Q: What does r2SCAN+rVV10 give for the band of the C-H stretch of CH bonded to two C and Ru (4 modes per cell) at the reacting site after the step Si-H* + Ru(EtCp)(dmpd) → Si-Ru(EtCp)* + Hdmpd (dmpd = 2,4-dimethylpentadienyl) on hydrogen-terminated silicon (100)-(2×1) with one hydrogen atom at each end of every dimer (in-plane cell area of 1.2 nm²) (remark: the product may have lower forms)?
A: The lowest harmonic frequency in the band is 3199 cm⁻¹ and the harmonic vibrational frequency of the band's highest mode is 3227 cm⁻¹.

Q: What does r2SCAN+rVV10 give for the band of the Si-O stretch of OH bonded to Si (mixed with the bend of OH bonded to Si; the lower in wavenumber of 2 such; 2 modes per cell) at the reacting site after the step O-SiH2I* + H2O → O-SiH2(OH)* + HI (earlier: SiH2I2 binds at O-H and loses I as HI) on α-cristobalite SiO2(101) with 4.9 single silanols per nm² (1.6 nm² cell) (remark: such values missed their lab check in r2SCAN+rVV10; the product may have lower forms)?
A: The lowest harmonic frequency in the band is 871 cm⁻¹, the harmonic vibrational frequency of the band's highest mode is 898 cm⁻¹, the ν̃_harm (E ⊥ surface) is 894 cm⁻¹ and the IR frequency in the harmonic approximation, with the E-field along the surface is 887 cm⁻¹.